Within r2SCAN+rVV10//rev-vdW-DF2, CCHCHCCHC(C)O* dissociation to CCHCHCCHCC* + O* at the (211) surface of rhodium (remark: the same calculation in rev-vdW-DF2 missed its lab check; the slab's lower magnetic state isn't used) is found to have a barrier height from the adsorbed reactant to the transition state of 0.96 eV.